crystal  space group  functional  remark  E_form [eV atom⁻¹]
Mg3Cd5S8  Pm  DFT (PBE)  doubtful: it includes the strain energy of another functional's geometry  -0.91
Hf4Se7Te  Pm  r2SCAN+D3(BJ)  -  -1.49
cadmium thioindate  Fd-3m  MACE-MPA-0 (machine-learned potential)  -  -0.61
InGaPAs  Cm  r2SCAN+D3(BJ)  doubtful: it includes the strain energy of another functional's geometry  -0.37